First-principles data

Crystal, System, Functional, Remark, Energy change on moving the solute from a substitutional site in bulk NiSi2 to the most stable segregation site [eV]
Co substituting for Si at the Σ5 (210)[001] symmetric tilt grain boundary in fluorite NiSi2, one solute atom per 1.30 nm², r²SCAN, not checked against measurements, -0.45
Sb substituting for Si at the metastable form of the coincidence interface of Si-terminated NiSi2(111) with N-terminated TiN(111), "one solute atom per 0.88 nm², matched at 7:12 surface cells, rotated by 10.9°, TiN strained by -2.8% and -2.8%", RPBE, "not checked against measurements; an idealized interface, with no sites tried inside the TiN; the clean interface may be only metastable", -1.10